First-principles data

K1 Pt1 Sn2 (Cmcm)
functional: r2SCAN
bulk modulus: 34 GPa

As2 Ca1 Pd3 (C2/m)
functional: r2SCAN
magnetic moment: 0.00 μB per atom